DFT results

| formula | system | functional | remark | result |
|---|---|---|---|---|
| interstitial H atom in the vicinity of the a-Al₂O₃/a-InGaZn₄O₇ interface | 4.0 Å into the amorphous Al2O3 from interface 1, bonded to 1 O at charge +1, bonded to 2 Al at charge -1 | HSE | one site in one model | net spin moment, q = -1 0.00 μ_B; distance from the H atom to its nearest bonded neighbor, Al, in the -1 charge state 1.735 Å; partial charge of the hydrogen atom from intrinsic atomic orbitals, charge state -1 -0.27 e |
| Al adsorbed on free-standing single-layer GaS | - | HSE | such sites, shapes and spins missed their lab check | total magnetic moment (spin only) in charge state +2 1 μ_B; Al–S bond length to the nearest neighbor (q = +2) 2.39 Å; elevation of the aluminum atom above the sheet's outer plane of atoms with charge +2 1.30 Å; Bader charge of the Al atom in charge state +2 1.60 e; total magnetic moment (spin only) in charge state +1 0.0 μ_B; Al–S bond length to the nearest neighbor (q = +1) 2.86 Å |